At the RPBE level, Ta diffusion along the Σ9 (221)[1-10] symmetric tilt grain boundary in fcc Rh (remark: the same calculation in r2SCAN missed its lab check) shows an energy of the substitutional Ta above the most stable state of Ta there of 0.00 eV, an energy of the pair of substitutional Ta and a vacancy on Rh sites above the most stable state of Ta there of 1.30 eV and an energy of the Ta interstitial or interstitialcy above the most stable state of Ta there of 1.83 eV.